DFT results

NH adsorbed on bare cubic TaN(100), distorted, coverage 0.65 per nm², intact by vdW-DF2 (remark: the thin slab distorts; the surface is metastable, as it has a lower form) => shortest bond from adsorbate N to surface Ta 1.79 Å
Zr(NMe2)4 adsorbed on bare Ta(110), not dissociated, surface concentration 0.81E14 cm-2 by vdW-DF2 => shortest bond from adsorbate N to surface Ta 2.33 Å